Formula, Symmetry, Case, Functional, Remark, Result
hexagonal copper monosulfide, -, nonmagnetic calculation, r²SCAN+rVV10, -, calculated band-gap energy 0.0 eV
Ca4AuZn3, Pmm2, -, DFT (r2SCAN), -, net magnetization 0.0 Bohr magnetons per atom
ZrMo2O8, C2/m, -, DFT (r2SCAN), -, ε∞ 4.22
Ba7TiW8O32, P1, -, B3LYP, -, calculated band-gap energy 2.8 eV
La2TiPd9, P4/mmm, -, DFT (r2SCAN), -, shear modulus μ 54 GPa; tensile modulus 144 GPa
Ag16MnGe7O24, P1, -, hybrid DFT (HSE06), the magnetic order is undecided, net magnetization 0.1 Bohr magnetons per atom
thallium bismuth sulfide (TlBiS2), P21/c, -, hybrid DFT (HSE06), -, net magnetization 0.0 Bohr magnetons per atom
ordered Cd0.5Zn0.5O, R-3m, -, DFT (r2SCAN), -, D_calc 5.75 g/cm³; cohesive energy 3.24 eV per atom